| formula | symmetry | case | theory | energy relative to the Cm ordering with 37% unlike pairs [meV atom⁻¹] |
|---|---|---|---|---|
| ordered FrBr$_{0.2}$Cl$_{0.2}$I$_{0.6}$ | P1 | Cm-type order, 42% pairs of dissimilar atoms | PET-MAD-S 1.6 (machine-learned potential) | -0.872 |